Ga3AlSbAs3 (Amm2) by r²SCAN -> ΔH_mix relative to Ga3AlSb4 (Amm2) and Ga3AlAs4 (Amm2) 44.73 meV atom⁻¹